Calculated properties

hybrid DFT (HSE06) gives rhenium substituting for tungsten (Re_{W}) in WAlO₄ (space group Cmmm) (1 in 4) (remark: doubtful: a reported test of magnetic order or of stability may not show what is said of it) a substitution energy of 0.80 eV.
DFT (r2SCAN) gives bromine substituting for tellurium (Br_{Te}) in Cd₄S₃Te (space group Cm) (1 in 4) a substitution energy of 0.16 eV.
DFT (r2SCAN) gives niobium substituting for tantalum (Nb_{Ta}) in Ta₂RuCo₅ (space group Cmmm) (1 in 8) a substitution energy of 0.28 eV.
r2SCAN+D4 gives chlorine substituting for oxygen (Cl_{O}) (5-fold site) in lithium sodium carbonate (space group P6̄2m) (1 in 18) a substitution energy of 3.68 eV.
DFT (r2SCAN) gives bromine substituting for tellurium (Br_{Te}) (site 4 of 4) in a sheet of ZrTiSe₂Te₂ (1 in 12) a substitution energy of -1.13 eV.
hybrid DFT (HSE06) predicts that zirconium substituting for niobium (Zr_{Nb}) in NbRu₂Al (space group Fm3̄m) (1 in 8) has a substitution energy of 0.01 eV.
hybrid DFT (HSE06) gives beryllium substituting for zinc (Be_{Zn}) in chalcopyrite zinc germanium arsenide (1 in 8) (remark: doubtful: it includes the strain energy of another functional's geometry) a substitution energy of 0.12 eV.
r2SCAN+D3(BJ) predicts that bromine substituting for selenium (Br_{Se}) in HfGeSe (space group P4/nmm) (1 in 16) (remark: doubtful) has a substitution energy of 1.02 eV.
hybrid DFT (HSE06) gives zinc substituting for aluminum (Zn_{Al}) (site 2 of 3) in TiCu₆Al₆ (space group C2/m) (1 in 12) (remark: doubtful: it includes the strain energy of another functional's geometry) a substitution energy of 0.45 eV.
SevenNet-l3i5 (machine-learned potential) predicts that tin substituting for antimony (Sn_{Sb}) (site 4 of 4) in Ga₅AlAs₂Sb₄ (space group Pmm2) (1 in 8) has a substitution energy of 0.36 eV.
DFT (r2SCAN) gives Zr substituting for La in CaLa2CoO6 (space group R-3) (1 in 8) a substitution energy of -1.28 eV.
SOGGA gives cadmium substituting for gold (Cd_{Au}) in La₂Ni₄AuSb₃ (space group P4̄m2) (1 in 4) a substitution energy of 0.28 eV.
r2SCAN+SOC predicts that boron substituting for carbon (B_{C}) (site 3 of 3) in Sn₃Si₄C₃ (space group P1) (1 in 9) (remark: doubtful: it includes the strain energy of another functional's geometry) has a substitution energy of -0.73 eV.
r2SCAN+SOC predicts that germanium substituting for aluminum (Ge_{Al}) (site 3 of 3) in Au₈Al₃ (space group R3̄c) (1 in 12) (remark: doubtful: it includes the strain energy of another functional's geometry) has a substitution energy of 1.75 eV.
DFT (LDA) gives boron substituting for germanium (B_{Ge}) in copper germanium sulfide (space group Imm2) (1 in 5) (remark: doubtful: it includes the strain energy of another functional's geometry) a substitution energy of -0.20 eV.
SOGGA11 predicts that V substituting for W (next to 6 Se) in W3MoSe3Te5 (space group P3m1) (1 in 9) (remark: doubtful: it includes the strain energy of another functional's geometry) has a substitution energy of -0.46 eV.
MACE-MPA-0 (machine-learned potential) gives Co substituting for Fe in FeAlGe (space group P42/mmc) (1 in 8) a substitution energy of -0.36 eV.
r2SCAN+rVV10 gives tin substituting for germanium (Sn_{Ge}) (site 1 of 2) in hexagonal germanium monoselenide (1 in 16) a substitution energy of -0.19 eV.
r2SCAN+rVV10 gives platinum substituting for indium (Pt_{In}) in Ni3Sn-type Ti₃In (1 in 6) (remark: doubtful: it includes the strain energy of another functional's geometry) a substitution energy of -0.65 eV.
BEEF-vdW gives tin substituting for aluminum (Sn_{Al}) in Co₂NiAl (space group P4/mmm) (1 in 8) (remark: doubtful: it includes the strain energy of another functional's geometry) a substitution energy of 1.42 eV.
DFT (r2SCAN) predicts that Sn substituting for As (site 1 of 5) in In4Al3P2As5 (space group Cm) (1 in 15) has a substitution energy of 2.23 eV.
r2SCAN+D3(BJ)-ATM predicts that tungsten substituting for niobium (W_{Nb}) in bismuth niobate (space group C2/c) (1 in 4) has a substitution energy of 2.93 eV.
r2SCAN+D3(BJ) predicts that V substituting for Mo in W2MoS4Se2 (space group P-6m2) (1 in 4) has a substitution energy of 0.15 eV.
r2SCAN+rVV10 predicts that zinc substituting for gallium (Zn_{Ga}) (7-fold site) in Ca₃Ni₃Ga₈ (space group P1̄) (1 in 16) has a substitution energy of 0.40 eV.